First-principles data

DFT-r2SCAN run on epsilon-VO(PO4) (Cc) finished: root-mean-square displacement of V along one axis at 298 K = 0.075 Å, root-mean-square displacement of P along one axis at 298 K = 0.070 Å, root-mean-square displacement of O along one axis at 298 K = 0.097 Å
DFT-r2SCAN run on spinel Cu2GeO4 finished: root-mean-square displacement of Cu along one axis at 298 K = 0.079 Å, root-mean-square displacement of Ge along one axis at 298 K = 0.067 Å, root-mean-square displacement of O along one axis at 298 K = 0.085 Å